Calculated properties

formula  symmetry  system  method  ε_static as supplied to AMSET  effective polar phonon energy [meV]
AuSbTe  C2/c  temperature: 600, bands: hse06, carriers: holes, doping: 19  phonons at Γ and the response to a field (r2SCAN+rVV10)  41.6  13
SnS  P213  temperature: 300, carriers: holes, doping: 19  phonons at Γ and the response to a field (r2SCAN+rVV10)  20.0  31
ZnAg2SiTe4  I-42m  temperature: 600, bands: hse06, carriers: holes, doping: 19  phonons at Γ and the response to a field (r2SCAN)  12.2  21
ordered Hg0.5Cd0.5Te  I-42d  temperature: 600, bands: hse06, carriers: holes, doping: 19  phonons at Γ and the response to a field (r2SCAN)  16.9  13